Computed values

* gaseous TaO2H, name: hydridodioxotantalum: ωB97X-D3(BJ) zero-point vibrational energy (ZPVE) 0.331 eV